{"compound": "α-quartz SiO2(0001) surface with 9.7 geminal OH groups per nm²", "system": "etch step (*O)2SiF(OH) + HF(g) + NH3(g) → (*O)2SiF2 + H2O(g) + NH3(g) (HF replacing OH, with NH3 as the proton's relay), supercell cross-section 1.44 nm²", "method": "r2SCAN+rVV10", "remark": "a lower adsorbed state, with the proton already passed, may exist; a proton is already shared or passed in the adsorbed state", "zero-point correction to the co-adsorption energy of both molecules before reaction [eV]": 0.20}